Calculated properties

LAK predicts that FePtAl [#194] has a calculated band-gap energy of 0.00 eV.